{"formula": "InGa2Sb3Te9", "case": "two-dimensional structure", "xc": "DFT-LDA", "remark": "doubtful: the cell and its end members may not have kept one structure", "energy of mixing from InSbTe3 and GaSbTe3 as such sheets [meV/atom]": 1.608}
{"formula": "In2GaSb3Te9", "case": "two-dimensional structure", "xc": "RPBE", "remark": "doubtful: it includes the strain energy of another functional's geometry", "energy of mixing from InSbTe3 and GaSbTe3 as such sheets [meV/atom]": -0.186}